DFT results

Calculations on BaTiGe3O9 (P-6c2) with r²SCAN yield a volume per atom of 14.7 Å3/atom.
With r²SCAN, we obtain for TiV2Rh (F-43m) a volume per atom of 14.2 Å3/atom.